{"formula": "monoclinic iridium(III) bromide (IrBr3)", "sg": "C2/m", "case": "freestanding sheet, 1-layer", "xc": "PBE+D3(BJ)", "conduction band minimum below the vacuum level [eV]": 3.92}
{"formula": "tetragonal Nb1 O6 Sr2 Ti1", "sg": "I4/m", "xc": "SevenNet-l3i5 (machine-learned potential)", "remark": "without LO-TO splitting", "highest-frequency Γ mode without LO–TO splitting [cm-1]": 708}
{"formula": "cubic ordered K0.5Na0.5Ta0.5Nb0.5O3", "sg": "F-43m", "xc": "MACE-MPA-0+D3(BJ) (machine-learned potential)", "remark": "doubtful: the cell and its end members may not have kept one structure", "ΔE_mix vs. Fm-3m K2TaNbO6 and Fm-3m Na2TaNbO6 [meV atom⁻¹]": 3.647}
{"formula": "SnSiO4", "sg": "I-4", "case": "(100) surface, 5.3 Å film", "xc": "GGA-PBE", "computed band gap E_g [eV]": 2.50}
{"formula": "monoclinic ordered Cd0.75Hg0.25Cl1.25Br0.75", "sg": "Cm", "xc": "MACE-MPA-0+D3(BJ) (machine-learned potential)", "heat of formation [eV/atom]": -1.11}
{"formula": "(11-20) rhombohedral ordered Hg0.5Zn0.5Te surface", "sg": "R3m", "case": "film thickness 6.7 Å", "xc": "PBE+D3(BJ)", "conduction band minimum below the vacuum level [eV]": 3.87}
{"formula": "ZnSiN2", "sg": "R3m", "xc": "PBE0", "computed largest energy gap near the Fermi level [eV]": 2.754, "computed HOMO-LUMO gap [eV]": 2.754}
{"formula": "monoclinic S1 Sn1 Te1", "sg": "Pm", "xc": "PBE+D3(BJ)", "heat of formation [eV/atom]": -0.27}